Computed values

compound & symmetry & method & result \\
\hline
rhombohedral Y2Fe17 & R-3m & r2SCAN & enthalpy of formation 0.0 eV atom⁻¹ \\
RaLa₂F₈ & #12 & r2SCAN & calculated bandgap 7.4 eV \\
Ni₅Ge₃ & #65 & r2SCAN & bare plasma frequency ωpl 4.97 eV; rms band velocity at the Fermi level 4.99 ×10⁵ m/s; product of resistivity and mean free path 10.3 ×10⁻¹⁶ Ω m²; minimum plasma energy ħω_p 4.27 eV; plasma frequency along the direction where it is highest 5.74 eV; ρλ product along the best axis 7.83 ×10⁻¹⁶ Ω m² \\
Na₂Sc₂TcO₆ & #12 & r2SCAN & enthalpy of formation -2.7 eV atom⁻¹ \\